- trigonal Cu10ZnAl6 [P-31m, no. 162]: DFT-r2SCAN imaginary part of the interband dielectric function at 0.5 eV 154, imaginary part of the interband dielectric function at 0.75 eV 46, imaginary part of the interband dielectric function at 1 eV 21, imaginary part of the interband dielectric function at 1.25 eV 15, imaginary part of the interband dielectric function at 1.5 eV 18, imaginary part of the interband dielectric function at 2 eV 19
- monoclinic Ag4Te2Se [C2/m, no. 12]: DFT-r2SCAN imaginary part of the interband dielectric function at 3 eV 8.3, imaginary part of the interband dielectric function at 5 eV 8.2
- tetragonal TaNbPtAu [P4mm, no. 99]: DFT-r2SCAN imaginary part of the interband dielectric function at 0.5 eV 72, imaginary part of the interband dielectric function at 0.75 eV 30, imaginary part of the interband dielectric function at 1 eV 30, imaginary part of the interband dielectric function at 1.25 eV 28, imaginary part of the interband dielectric function at 1.5 eV 21, imaginary part of the interband dielectric function at 2 eV 23
- SrPtP2 [P2/m]: DFT-r2SCAN imaginary part of the interband dielectric function at 3 eV 11, imaginary part of the interband dielectric function at 5 eV 7.0